Simulation summary

A Ga atom (bonded to 4 O; to 5 O without the defect; 2.54 Å from the defect) at an O vacancy (charge 0; the missing O was bonded to 1 In, 2 Ga and 1 Zn; nearest metals Ga at 1.7 Å, Zn at 1.8 Å, In at 2.4 Å, Ga at 2.5 Å and Ga at 3.4 Å) in amorphous InGaZnO4 of low density (5.53 g/cm³) was studied in DFT (r2SCAN) (remark: such values missed their lab check; a learned potential made the glass), where its quadrupole coupling C_Q of ⁷¹Ga equals 4.0 MHz and its field-gradient asymmetry η equals 0.51.